Computed values

r2SCAN+rVV10 predicts that ReNF5 (P-1) has a magnetic moment per atom of 0.00 μ_B/atom.
r²SCAN predicts that BaAl3 (Cmcm) has a magnetic moment per atom of 0.00 μ_B/atom.
r²SCAN gives CuP2O6 (copper metaphosphate) (C2/c) (remark: the magnetic order is undecided) a magnetic moment per atom of 0.00 μ_B/atom.
r²SCAN gives Pt3In2 (P63/mmc) a magnetic moment per atom of 0.00 μ_B/atom.
PBE gives Tl2SiS3 (P-1) a magnetic moment per atom of 0.00 μ_B/atom.
r2SCAN+rVV10 gives KLaF4 (potassium lanthanum fluoride) (I41/amd) a magnetic moment per atom of 0.00 μ_B/atom.
r2SCAN+D4 predicts that PtSeS (P3m1) has a magnetic moment per atom of 0.00 μ_B/atom.
r2SCAN+rVV10 gives Rb2Nb2O5S (P4mm) a magnetic moment per atom of 0.00 μ_B/atom.
r²SCAN predicts that KAuO2 (potassium aurate) (Cmce) has a magnetic moment per atom of 0.00 μ_B/atom.
r2SCAN+rVV10 gives SrNi3O6 (Cmcm) a magnetic moment per atom of 0.00 μ_B/atom.
PBE gives Be4OF6 (R3) a magnetic moment per atom of 0.00 μ_B/atom.
r²SCAN gives KAlWO5 (P-3m1) a magnetic moment per atom of 0.00 μ_B/atom.